First-principles data

(0 0 1)-oriented Sr<sub>2</sub>P<sub>4</sub>O<sub>12</sub>·6H<sub>2</sub>O surface (P-1), H termination above O, H, H and O, from the bulk band edges | r2SCAN | ionisation energy 7.44 eV
(1 0 0)-oriented SmCoO<sub>3</sub> perovskite surface, 2 O termination above Sm, from the bulk band edges | HSE06 (remark: 4f levels left out) | ionisation energy 7.39 eV
(1 1 -2)-oriented CaSn(AsO<sub>4</sub>)<sub>2</sub> surface (C2/m), O termination above O, from the bulk band edges | r2SCAN | ionisation energy 7.87 eV
double perovskite Cs2NaBiF6(1 1 0) slab, terminated by a half layer of F over Cs2NaBiF2, from the bulk band edges | r2SCAN | ionisation energy 6.88 eV
(1 1 -1)-oriented Ag<sub>2</sub>SiTe<sub>3</sub> surface (Cc), Te termination above Te and Si, from the bulk band edges | HSE06 | ionisation energy 5.17 eV
(1 -1 0)-oriented Tl<sub>3</sub>SbS<sub>4</sub> surface (P-1), Tl termination above Tl and S, from the bulk band edges | HSE06 | ionisation energy 5.26 eV
GaIrS (Pmn21), (011) surface, ending in Ga over S, from the bulk band edges | r2SCAN | ionisation energy 5.58 eV
(10-10)-oriented Ba<sub>2</sub>Mg<sub>12</sub>Sn<sub>7</sub> surface (P-3), Mg termination above MgSn, from the bulk band edges | r2SCAN | ionisation energy 3.83 eV
(1 0 -1)-oriented CaBiCuS<sub>3</sub> surface (P2<sub>1</sub>/m), Ca termination above S, from the bulk band edges | HSE06 | ionisation energy 3.90 eV
(1 1 -1)-oriented baddeleyite-type TaON surface, O termination above N, from the bulk band edges | HSE06 | ionisation energy 7.34 eV
(2 0 -1)-oriented ordered AgInTe<sub>0.5</sub>S<sub>1.5</sub> surface (C2), Ag termination above S, from the bulk band edges | HSE06 | ionisation energy 6.04 eV
(1 1 0)-oriented MgIn<sub>2</sub>F<sub>4</sub> surface (C2/c), In termination above F, from the bulk band edges | HSE06 | ionisation energy 4.23 eV
(10-14)-oriented ordered Mg<sub>0.5</sub>Cd<sub>0.5</sub>Te<sub>0.5</sub>Se<sub>0.5</sub> surface (R3m), Mg termination above Se, from the bulk band edges | r2SCAN+rVV10 | ionisation energy 5.27 eV
MgGa2GeN4 (I-42m), (001) surface, ending in half a plane of Ga over 2 N, from the bulk band edges | HSE06 | ionisation energy 5.35 eV
(0 0 1)-oriented MoMn<sub>2</sub>P<sub>12</sub> surface (C2/c), P termination above Mn, from the bulk band edges | HSE06 | ionisation energy 5.14 eV
(1 0 0)-oriented BaGeS<sub>3</sub> surface (P2<sub>1</sub>/c), S termination above Ba, from the bulk band edges | HSE06 | ionisation energy 6.06 eV
(1 1 0)-oriented La<sub>3</sub>GaO<sub>6</sub> surface (Cmc2<sub>1</sub>), O termination above La, O and Ga, from the bulk band edges | HSE06 | ionisation energy 5.71 eV
(0 0 1)-oriented ordered Hf<sub>0.875</sub>Zr<sub>0.125</sub>O<sub>2</sub> surface (P-1), 2 O termination above HfZr, from the bulk band edges | HSE06 | ionisation energy 7.58 eV
(0 0 1)-oriented Rb<sub>3</sub>Cu<sub>2</sub>Cl<sub>7</sub> surface (Ccce), 2 Cl termination above Rb<sub>3</sub>Cu<sub>2</sub>Cl<sub>3</sub>, from the bulk band edges | HSE06 | ionisation energy 7.67 eV
(0 1 0)-oriented antiferroelectric KCN surface, KCN termination above KCN, from the bulk band edges | HSE06 | ionisation energy 7.29 eV
AsO2 (Pnma), (100) surface, ending in O (out of 3 O) over As, 2 O (out of 3 O) and As, from the bulk band edges | r2SCAN+rVV10 | ionisation energy 9.41 eV
alpha-SrCN2 (Pnma), (011) surface, ending in N over SrC, from the bulk band edges | HSE06 | ionisation energy 5.35 eV
Sr6HfO8 (Fm-3m), (210) surface, ending in O over 2 Sr (out of Sr4O2) and O, from the bulk band edges | r2SCAN | ionisation energy 4.12 eV
(1 0 -2)-oriented C<sub>3</sub>H<sub>5</sub>LiO<sub>4</sub> surface (P2<sub>1</sub>/c), a half layer of H termination above LiO, from the bulk band edges | HSE06 | ionisation energy 7.36 eV
(1 0 0)-oriented TeO<sub>2</sub> surface (C2/c), O termination above Te, from the bulk band edges | r2SCAN+rVV10 | ionisation energy 7.09 eV
(0 0 1)-oriented arsenopyrite-type RuSbS surface, Sb termination above S, from the bulk band edges | r2SCAN | ionisation energy 4.93 eV
(0 0 1)-oriented Sc<sub>2</sub>Se<sub>3</sub> surface (Fddd), ScSe<sub>2</sub> termination above Sc<sub>2</sub>Se<sub>2</sub>, from the bulk band edges | HSE06 | ionisation energy 5.56 eV
clinopyroxene MgGeO3 (C2/c), (010) surface, ending in 2 O over Mg, from the bulk band edges | HSE06 | ionisation energy 7.91 eV
(1 1 0)-oriented Ba<sub>5</sub>Ir<sub>2</sub>O<sub>10</sub> surface (C222<sub>1</sub>), a half layer of Ba<sub>4</sub>O<sub>2</sub> termination above O, from the bulk band edges | r2SCAN | ionisation energy 3.45 eV
(2 0 -1)-oriented BaCF surface (C2/m), F termination above C, from the bulk band edges | r2SCAN | ionisation energy 5.27 eV
(1 0 -2)-oriented monoclinic PrSc<sub>3</sub>(BO<sub>3</sub>)<sub>4</sub> surface, a half layer of B<sub>4</sub>O<sub>12</sub> termination above PrSc<sub>3</sub>, from the bulk band edges | r2SCAN (remark: 4f levels left out) | ionisation energy 7.77 eV
(1 1 0)-oriented CoAl<sub>2</sub>O<sub>4</sub> surface (Fd-3m), a half layer of Al termination above O, from the bulk band edges | HSE06 | ionisation energy 6.69 eV